DFT results

| Compound | Symmetry | Theory | Maximum directional lattice thermal conductivity at room temperature from the Boltzmann transport equation with r2SCAN [W/(m K)] |
|---|---|---|---|
| ZnInAsTe | R3m | r2SCAN+rVV10 | 13.13 |